Simulation summary

Q: What does ωB97X-D3(BJ) give for the transition state for gas-phase oxidative addition of HF to RhCl(CO)2 to give RhHClF(CO)2 (singlet reaction channel)?
A: The F-H distance (breaking bond) is 2.59 Å, the Mayer bond order of the breaking F–H bond is 0.00, the r(Rh–F) for the bond being formed is 1.92 Å, the Mayer bond index for the forming Rh-F bond is 0.67, the r(Rh–H) for the bond being formed is 1.58 Å and the Mayer bond index for the forming Rh-H bond is 0.64.